Calculated properties

With HSE06 hybrid DFT, we obtain for Sc$_{4}$SbTe$_{3}$ (I4/mmm) a density of electronic states g(E) within roughly 0.2 eV on either side of the Fermi level of 0.495 states/eV per atom.
With HSE12s, we obtain for an ordered RbMg$_{0.5}$Cd$_{0.5}$F$_{3}$(110) slab (Fm$\bar{3}$m) (11.9 Å thin film) a computed smallest direct gap of 5.474 eV.
Calculations on the (110) surface of MoPt (Pmma) (5.8 Å film) with DFT (PBEsol) yield an electron work function of 4.69 eV.
Calculations on FePt4Ni3 (I4/mmm) with r²SCAN+rVV10 yield a density of electronic states g(E) within roughly 0.4 eV on either side of the Fermi level of 0.820 states/eV per atom, a DOS spin polarization near E$_{F}$ of -59.75 % and a max. atomic spin moment m$_{s}$ of 3.451 μB.
With r²SCAN+rVV10, we obtain for the point defect $\mathrm{Sn_{Al}}$ (site 2 of 2) in ScAl$_{2}$B$_{3}$N$_{6}$ (Cm) (site fraction 1/6) an energy of substitution of 6.27 eV.
With DFT (PBEsol), we obtain for La$_{3}$GeS$_{2}$ (Immm) an incompressibility of 75 GPa.
With PBEsol+D3(BJ), we obtain for CuS (F$\bar{4}$3m) a density of electronic states g(E) within roughly 0.4 eV on either side of the Fermi level of 0.716 states/eV per atom.
With r2SCAN meta-GGA, we obtain for Sr$_{5}$CaHfO$_{8}$ (Immm) an electron band mass of 0.51 m₀.
With MS-PBEl, we obtain for ZrNiB$_{4}$ (Cmmm) a density of electronic states g(E) within roughly 0.4 eV on either side of the Fermi level of 0.301 states/eV per atom.
Calculations on a La$_{6}$AgGa(100) slab (I4/mmm) (8.0 Å thin film) with DFT (PBEsol) yield a surface energy of 0.82 J m-2.
Calculations on a Rb$_{2}$TeO$_{2}$F$_{4}$(110) slab (C2/m) (5.2 Å thin film) with HSE06 hybrid DFT yield a conduction band minimum below the vacuum level of 1.36 eV.
Calculations on Rb$_{2}$NaRhCl$_{6}$ (P$\bar{3}$m1) with PBEsol+DMFT yield a computed E$_{gap}$ of 1.96 eV.